Simulation summary

formula, case, theory, remark, result
all-amorphous HfO2-on-InGaZnO4 stack, "O atom (bonded to 1 H at 0.97 Å, 1 Zn at 2.03 Å and 2 In at 2.12 to 2.33 Å; bonded to the added H; 5.4 Å into the amorphous InGaZnO4 from the interface) at Al on Ga's site with added H (charge +1; 6.1 Å into the amorphous InGaZnO4 from the interface) in a stack", PBEsol ΔSCF on HSE06 geometries, atoms' shifts narrowly missed their lab check; one small model of the interface, core-level O 1s binding-energy shift (relative to the mean line inside the amorphous InGaZnO4 without the defect) 1.85 eV; initial-state part of the O 1s shift (relative to the mean line inside the amorphous InGaZnO4 without the defect) 1.19 eV; final-state (screening) part of the O 1s shift (relative to the mean line inside the amorphous InGaZnO4 without the defect) 0.66 eV
TiO2 in its rutile form, "(101) film at -0.5% biaxial strain, space group P21/c, the ideal rutile cell's axes, single domain at 0 K and fixed strain", r2SCAN+rVV10 with PBEsol's Born charges and ε∞, this method missed its lab check; functionals disagree over twofold along one direction; undoped rutile TiO2 comes out much too soft, lowest principal static permittivity 223; middle principal static permittivity 223; highest principal static permittivity 366